Calculated properties

formula  case  method  remark  equilibrium defect charge state across the full band gap of Si0.75Ge0.25 [e]
O_i near the SiO2/Si-strained Si0.75Ge0.25(001) interface  0.9 Å into the Si0.75Ge0.25 from interface 2, bonded to 2 Si at charge 0  TASK  one site in one model; shallow levels aren't counted; the defect moves or rebonds away from this site  0.00